* clean Cu(111) surface after addition of 13.7 H/nm², recoil ejection of Cu from the surface, kick along the outward normal to the Cu atom, which has 9 Cu-Cu and 3 Cu-H bonds to the surface and lies 0.79 Å below the highest atom, 0.66 nm² cell at 0 K, one trajectory after a recoil of 5.653 eV: r2SCAN molecular dynamics instantaneous E_k of Cu in the surface-normal direction at 130.55 fs 0.55 eV, instantaneous E_k of Cu in the surface-normal direction at 174.55 fs 0.35 eV